Simulation summary

Formula  Symmetry  Case  Theory  Remark  Result
CuAl2  I4/mcm  Cl trapped at a vacancy of Cu, Cl next to 4 Al and 2 Cu, one Al atom moved from its own site to a site of Cu  DFT (r2SCAN)  -  q_Bader(Cl) -1.06 e; Cl Bader volume 21.4 Å3
(001)-oriented anatase TiO2 after surface hydroxylation (4.7 × 10¹⁴ terminal OH groups/cm²)  -  Cl atom (in Cl2Ti; bonded to Ti; accepting an H bond from O; one of 2 alike) of the adsorbed product of the step O-H* + O-TiCl3* → (O)2TiCl2* + HCl (earlier: TiCl4 binds at O-H and loses Cl as HCl), coverage 0.78 per nm²  r²SCAN on r²SCAN+rVV10 geometries  the real surface's full reconstruction is left out; the product may have lower forms  ground-state Bader charge of Cl -0.57 e; Bader charge on core-ionised Cl, counting the hole's positive charge 0.10 e; increase in the adsorbate's Bader electron population with the core hole (an overestimate of the charge transfer) 0.27
pristine RuAl(110)  -  Cl atom (bonded to W, and to Ru of the surface; one of 4 alike) of intact adsorbed WCl5, coverage 1.00 per nm²  r²SCAN on r²SCAN+rVV10 geometries  at best metastable, as a reacted form is lower; may include a change of magnetic state  Bader charge on core-ionised Cl, counting the hole's positive charge -0.02 e; increase in the adsorbate's Bader electron population with the core hole (an overestimate of the charge transfer) 0.72
chlorine-terminated silicon (111) with one chlorine atom on each outermost silicon atom  -  surface Cl atom (bonded to Al of the adsorbate; 3.0 Å above the adsorbate-free surface's top heavy atom) beside reacted AlMe3 (split into C2H6AlCl (with Cl from the slab, with no bond to the surface) and CH3 (on Si)), coverage 0.87 per nm²  r²SCAN on r²SCAN+rVV10 geometries  other products may be lower  ground-state Bader charge of Cl -0.82 e; Bader charge on core-ionised Cl, counting the hole's positive charge 0.01 e
bare NiSi(010), in the setting Pnma, whose b is the shortest axis  -  Cl atom (bonded to B, and to Si of the surface) of intact adsorbed BCl3, coverage 0.89 per nm²  r²SCAN on r²SCAN+rVV10 geometries  the thin slab distorts; the surface is metastable, as it has a lower form; at best metastable, as a reacted form is lower  ground-state Bader charge of Cl -0.69 e; Bader charge on core-ionised Cl, counting the hole's positive charge -0.08 e; increase in the adsorbate's Bader electron population with the core hole (an overestimate of the charge transfer) 0.49
am-SiO2 with a surface OH concentration of 4.1 per nm²  -  Cl atom (in a molecule with no bond to the surface; bonded to Hf; accepting 2 H bonds from O) of intact adsorbed HfCp2Cl2, coverage 0.69 per nm²  r²SCAN on r²SCAN+rVV10 geometries  one small patch, and a learned potential made the glass; the surface is metastable, as it has a lower form  ground-state Bader charge of Cl -0.68 e; Bader charge on core-ionised Cl, counting the hole's positive charge 0.02 e; increase in the adsorbate's Bader electron population with the core hole (an overestimate of the charge transfer) 0.10
Mo(110)-(2×1) with 0.5 ML of O in threefold hollow sites  -  Cl atom (bonded to 3 Mo of the surface) of reacted HCl (split into Cl (on Mo) and H (on Mo)), coverage 0.89 per nm²  r²SCAN on r²SCAN+rVV10 geometries  other products may be lower  ground-state Bader charge of Cl -0.53 e; Bader charge on core-ionised Cl, counting the hole's positive charge -0.03 e; increase in the adsorbate's Bader electron population with the core hole (an overestimate of the charge transfer) 0.50
clean C54-TiSi2(001)  -  Cl atom (bonded to Al, and to Ti of the surface) of intact adsorbed AlMe2Cl, coverage 0.64 per nm²  r²SCAN on r²SCAN+rVV10 geometries  the thin slab distorts; the surface is metastable, as it has a lower form; at best metastable, as a reacted form is lower  ground-state Bader charge of Cl -0.80 e; Bader charge on core-ionised Cl, counting the hole's positive charge -0.10 e; increase in the adsorbate's Bader electron population with the core hole (an overestimate of the charge transfer) 0.37
bare Cu(111)  -  Cl atom (in Cl4Mo; bonded to Mo, and to Cu of the surface; one of 2 alike) of the adsorbed product of the step MoCl5 → MoCl4* + Cl*, coverage 1.14 per nm²  r²SCAN on r²SCAN+rVV10 geometries  the product may have lower forms  ground-state Bader charge of Cl -0.57 e; Bader charge on core-ionised Cl, counting the hole's positive charge -0.02 e; increase in the adsorbate's Bader electron population with the core hole (an overestimate of the charge transfer) 0.64
uncovered (110) face of tungsten  -  Cl atom (bonded to B, and to W of the surface; one of 3 alike) of intact adsorbed BCl3, coverage 0.88 per nm²  r²SCAN on r²SCAN+rVV10 geometries  at best metastable, as a reacted form is lower  ground-state Bader charge of Cl -0.67 e; Bader charge on core-ionised Cl, counting the hole's positive charge -0.09 e; increase in the adsorbate's Bader electron population with the core hole (an overestimate of the charge transfer) 0.56; range of initial-state Cl 2p3/2 core-level shifts among like atoms (max − min) 0.09 eV
hydroxylated monoclinic HfO2(-111), with 2.3 terminal OH and 2.3 bridging OH per nm²  -  Cl atom (bonded to Ta, and to Hf of the surface; Cl-Ta 2.53 Å, Cl-surface Hf 2.89 Å) of intact adsorbed TaCl5, coverage 0.76 per nm²  r²SCAN on r²SCAN+rVV10 geometries  a bond of the surface opens  ground-state Bader charge of Cl -0.66 e; Bader charge on core-ionised Cl, counting the hole's positive charge 0.02 e; increase in the adsorbate's Bader electron population with the core hole (an overestimate of the charge transfer) 0.16
hydroxylated monoclinic ZrO2(-111) surface (4.5 bridging OH/nm²)  -  Cl atom (in ClMoO2; bonded to Mo) of the adsorbed product of the step O-H* + MoO2Cl2 → O-MoO2Cl* + HCl, coverage 0.75 per nm²  r²SCAN on r²SCAN+rVV10 geometries  the product may have lower forms  ground-state Bader charge of Cl -0.51 e; Bader charge on core-ionised Cl, counting the hole's positive charge 0.12 e; increase in the adsorbate's Bader electron population with the core hole (an overestimate of the charge transfer) 0.31
clean (0001) face of Al2O3 in the alpha phase  -  Cl atom (in Cl3Ge; bonded to Ge; one of 2 alike) of reacted GeCl4 (split into Cl3Ge (on Al and O) and Cl (on Al)), coverage 0.73 per nm²  r²SCAN on r²SCAN+rVV10 geometries  other products may be lower  ground-state Bader charge of Cl -0.42 e; Bader charge on core-ionised Cl, counting the hole's positive charge 0.18 e; increase in the adsorbate's Bader electron population with the core hole (an overestimate of the charge transfer) 0.19; range of initial-state Cl 2p3/2 core-level shifts among like atoms (max − min) 0.10 eV
uncovered (111) face of iridium  -  Cl atom (in BCl2; bonded to B) of the adsorbed product of the step BCl3 → BCl2* + Cl*, coverage 0.98 per nm²  r²SCAN on r²SCAN+rVV10 geometries  the product may have lower forms  ground-state Bader charge of Cl -0.69 e; Bader charge on core-ionised Cl, counting the hole's positive charge -0.05 e; increase in the adsorbate's Bader electron population with the core hole (an overestimate of the charge transfer) 0.69
bare Rh(111)  -  Cl atom (bonded to Al, and to Rh of the surface; one of 2 alike) of intact adsorbed AlCl3, coverage 1.01 per nm²  r²SCAN on r²SCAN+rVV10 geometries  at best metastable, as a reacted form is lower  ground-state Bader charge of Cl -0.66 e; Bader charge on core-ionised Cl, counting the hole's positive charge -0.07 e; increase in the adsorbate's Bader electron population with the core hole (an overestimate of the charge transfer) 0.53
gaseous tantalum pentachloride (TaCl5)  -  Cl atom (bonded to Ta; Cl-Ta 2.27 Å; one of 3 alike), isolated molecule  r²SCAN on r²SCAN+rVV10 geometries  -  ground-state Bader charge of Cl -0.48 e; Bader charge on core-ionised Cl, counting the hole's positive charge 0.13 e
bare wurtzite ZnO(10-10)  -  Cl atom (bonded to 3 Zn of the surface) of the adsorbed product of the step MoO2Cl* → MoO2* + Cl* (earlier: MoO2Cl2 dissociates at its bond to Cl), coverage 0.75 per nm²  r²SCAN on r²SCAN+rVV10 geometries  the product may have lower forms  ground-state Bader charge of Cl -0.62 e; Bader charge on core-ionised Cl, counting the hole's positive charge 0.03 e; increase in the adsorbate's Bader electron population with the core hole (an overestimate of the charge transfer) 0.30
bare Co(0001)  -  Cl atom (in Cl2Si; bonded to Si; one of 2 alike) of reacted SiH2Cl2 (split into Cl2Si (on Co) and 2 × H (on Co)), coverage 1.19 per nm²  r²SCAN on r²SCAN+rVV10 geometries  other products may be lower  ground-state Bader charge of Cl -0.74 e; Bader charge on core-ionised Cl, counting the hole's positive charge -0.07 e; increase in the adsorbate's Bader electron population with the core hole (an overestimate of the charge transfer) 0.77; range of initial-state Cl 2p3/2 core-level shifts among like atoms (max − min) 0.12 eV
(111) facet of In2O3 in the bixbyite structure, hydroxylated to 3.4 bridging OH per nm²  -  Cl atom (in Cl3Hf; bonded to Hf; one of 3 alike) of the adsorbed product of the step O-H* + HfCl4 → O-HfCl3* + HCl, coverage 0.56 per nm²  r²SCAN on r²SCAN+rVV10 geometries  the product may have lower forms  ground-state Bader charge of Cl -0.63 e; Bader charge on core-ionised Cl, counting the hole's positive charge 0.10 e; increase in the adsorbate's Bader electron population with the core hole (an overestimate of the charge transfer) 0.18; range of initial-state Cl 2p3/2 core-level shifts among like atoms (max − min) 0.28 eV
am-InGaZnO4 with a surface OH concentration of 6.9 per nm²  -  Cl atom (in Cl5Si2; bonded to Si; one of 5 alike) of the adsorbed product of the step O-H* + Si2Cl6 → O-Si(SiCl3)Cl2* + HCl (SiCl3 = trichlorosilyl), coverage 0.86 per nm²  r²SCAN on r²SCAN+rVV10 geometries  one small patch, and a learned potential made the glass; the surface is metastable, as it has a lower form; the product may have lower forms  ground-state Bader charge of Cl -0.73 e; Bader charge on core-ionised Cl, counting the hole's positive charge 0.02 e; increase in the adsorbate's Bader electron population with the core hole (an overestimate of the charge transfer) 0.10; range of initial-state Cl 2p3/2 core-level shifts among like atoms (max − min) 0.21 eV
pristine (0001) facet of β-phase Si3N4  -  Cl atom (bonded to Si of the surface; Cl-surface Si 2.05 Å) of the adsorbed product of the step HfCl3* → HfCl2* + Cl* (earlier: HfCl4 dissociates at its bond to Cl), coverage 0.67 per nm²  r²SCAN on r²SCAN+rVV10 geometries  the surface is metastable, as it has a lower form; the product may have lower forms  ground-state Bader charge of Cl -0.76 e; Bader charge on core-ionised Cl, counting the hole's positive charge 0.02 e; increase in the adsorbate's Bader electron population with the core hole (an overestimate of the charge transfer) 0.19
Ru(0001)-(2×2) with 0.25 ML of O in hcp sites  -  Cl atom (in Cl3Ti; bonded to Ti) of reacted TiCl4 (split into Cl3Ti (on O and Ru) and Cl (on Ru)), coverage 0.99 per nm²  r²SCAN on r²SCAN+rVV10 geometries  other products may be lower  ground-state Bader charge of Cl -0.55 e; Bader charge on core-ionised Cl, counting the hole's positive charge 0.04 e; increase in the adsorbate's Bader electron population with the core hole (an overestimate of the charge transfer) 0.75
H:Si0.5Ge0.5(100)-(2×1) with both atoms of every dimer singly H-terminated  -  Cl atom (in ClOS; bonded to S) of reacted SOCl2 (split into ClOS (on Si) and Cl (on Ge)), coverage 0.82 per nm²  r²SCAN on r²SCAN+rVV10 geometries  one random arrangement of the alloy; other products may be lower; less sure, as electrons probably drifted into a level that the hole pulls down  Bader charge on core-ionised Cl, counting the hole's positive charge 0.21 e; increase in the adsorbate's Bader electron population with the core hole (an overestimate of the charge transfer) 0.22
pristine TiN(100)  -  Cl atom (bonded to Ti, and to Ti of the surface; one of 4 alike) of intact adsorbed TiCl4, coverage 0.86 per nm²  r²SCAN on r²SCAN+rVV10 geometries  -  ground-state Bader charge of Cl -0.68 e; Bader charge on core-ionised Cl, counting the hole's positive charge -0.06 e; increase in the adsorbate's Bader electron population with the core hole (an overestimate of the charge transfer) 0.62